## amorphous InGaZnO<sub>4</sub> (a-InGaZnO<sub>4</sub>), O atom (bonded to 1 In and 2 Zn; to 1 In and 3 Zn without the defect; 3.26 Å from the defect) at interstitial H (charge +1; as a hydroxyl; nearest metals In at 2.4 Å, In at 2.7 Å, Zn at 2.8 Å, Ga at 2.8 Å and In at 2.9 Å)
HSE06 on r2SCAN geometries results
remark: such values missed their lab check; a learned potential made the glass
quadrupole coupling C_Q of ¹⁷O: 4.85 MHz